Simulation summary

Q: What does r2SCAN with HSE06 band edges give for a Sb dopant on a Se site ($\mathrm{Sb_{Se}}$) in pyrite-type MgSe$_{2}$ (growth conditions most conducive to defect formation)?
A: The formation energy at the VBM for charge state -1 is 3.87 eV.

Q: What does r2SCAN+U give for the (111) surface of thortveitite-type Ni$_{2}$As$_{2}$O$_{7}$ (outermost layer O, subsurface O and Ni, from the bulk band edges)?
A: The E$_{vac}$ − E$_{VBM}$ is 7.96 eV.